DFT results

| Compound | Symmetry | System | Functional | Calculated band gap [eV] |
|---|---|---|---|---|
| intermetallic Pd2AuAl | P4/mmm, No. 123 | - | HSE12s | 0.00 |
| intermetallic Pt2Ni2AgRu3 | I4mm, No. 107 | on the lattice of Pt2Ni2CuRu3 | DFT-HSE06 | 0.00 |